DFT results

SiH(NMe2)3 adsorbed on α-quartz SiO2(0001) with 9.7 geminal silanols per nm², coverage 0.70 × 10¹⁴ cm⁻², molecular state by HSE06-D3//r2SCAN+rVV10 (remark: the same calculation in r2SCAN+rVV10 missed its lab check) => adsorption energy (negative if bound) -0.74 eV